formula  symmetry  functional  result
Ti6IrGa3  P21/m  r2SCAN  average Bader charge of Ti 0.99 e; average Bader charge of Ir -2.24 e; average Bader charge of Ga -1.23 e
Mg6RuTe2  P-62m  r2SCAN  calculated band gap including spin-orbit coupling 0.00 eV
Sc3Pd3Al2  P63/mcm  r2SCAN  interband contribution to ε2 at 0.5 eV 74; interband contribution to ε2 at 0.75 eV 54; interband contribution to ε2 at 1 eV 38; interband contribution to ε2 at 1.25 eV 27; interband contribution to ε2 at 1.5 eV 24; interband contribution to ε2 at 2 eV 16
Sc2Se3  C2/m  r2SCAN  electron DOS mass mde 0.86 m₀; 300 K effective density of conduction-band states NC 2e+19 cm⁻³; CB1–CB2 separation 0.53 eV; hole mass 0.57 m₀; valence-band density-of-states effective mass 0.86 m₀; VB effective density of states at 300 K 2e+19 cm⁻³
AgCuMgF6  C2/c  r2SCAN+U  formation enthalpy -2.32 eV per atom
RbLiZrTe3  P21/m  r2SCAN+rVV10  calculated lowest direct energy gap with spin–orbit effects 0.39 eV
SrAgAu2Ga2  P-3m1  r2SCAN  Vzz(Ga) 5.96 ×10²¹ V/m²; ηQ(Ga) 0.00; unsigned quadrupole coupling constant (QCC) of Ga 24.6 MHz; highest pure quadrupole resonance frequency of gallium 12.3 MHz
SrMg2MnN4  Pmn21  r2SCAN  V/N 13.6 Å³/atom
Sc2MnCuC  P4/mmm  r2SCAN  R at λ = 450 nm 41 %; R at λ = 550 nm 41 %; R at λ = 633 nm 40 %; R at λ = 650 nm 42 %
Mg2Ti3VS8  Cm  r2SCAN  11 component of the elastic stiffness tensor in Voigt notation 125 GPa; 12 component of the elastic stiffness tensor in Voigt notation 61.4 GPa; 13 component of the elastic stiffness tensor in Voigt notation 53.7 GPa; 22 component of the elastic stiffness tensor in Voigt notation 133 GPa; 23 component of the elastic stiffness tensor in Voigt notation 56.8 GPa; 33 component of the elastic stiffness tensor in Voigt notation 135 GPa
C9H4BrN3S2  P21/c  r2SCAN+rVV10  convex hull distance ΔE_hull 338 meV/atom; atomization energy per atom 5.16 eV per atom; crystallographic density Dx 2.04 g/cm³
V3Fe3Al2  R3m  r2SCAN  interband contribution to ε2 at 3 eV 23; interband contribution to ε2 at 5 eV 6.8
Na6CdBr2Cl6  Fm-3m  HSE06  calculated Eg (direct) 5.57 eV; calculated band gap including spin-orbit coupling 5.56 eV
LuBiO3  C2/c  r2SCAN  average electron effective mass 0.64 m₀
TiVCu4Zn2  P4/mmm  r2SCAN  DOS(EF) 0.44 per eV per atom
CrFeRh14  P4/mmm  r2SCAN  formation enthalpy -0.06 eV per atom